DFT results

Compound	Space group	Theory	Remark	Calculated E$_g$ [eV]
C$_8$H$_4$Cl$_2$S$_8$	C2/m	DFT-HSE06	-	0.1
CuIn$_2$Se$_3$I	Cm	DFT-HSE06	-	1.3
LiAg3F4	Pmn21	DFT-r2SCAN	-	1.0
α-VO(TeO3)	P21/c	DFT-HSE06	-	2.6
UP2O6F2	P-3m1, trigonal	DFT-HSE06	-	3.4
C15H11NO	P-1	r2SCAN+rVV10	-	2.7
K3GdBr3Cl3	R3, rhombohedral	r2SCAN+rVV10	-	3.9
TlVHCl6	P1	DFT-HSE06	-	2.3
TiTaMoAl	P4mm	DFT-r2SCAN	-	0.0
Pr$_3$Tl	Pm$\bar{3}$m	DFT-r2SCAN	4f levels left out	0.0
CsPu$_2$Cl$_7$	Cmmm	DFT-HSE06	-	3.5
Pm$_2$UO$_6$	Immm	DFT-HSE06	4f levels left out	3.1
BaCaCuTe$_3$	Cmcm	DFT-HSE06	-	0.0
NaClF$_6$	C2/m	DFT-HSE06	-	4.6
PbScPuO6	P-31c	DFT-HSE06	-	2.4
Na$_2$PbNpF$_8$	Pmmm	DFT-HSE06	-	3.2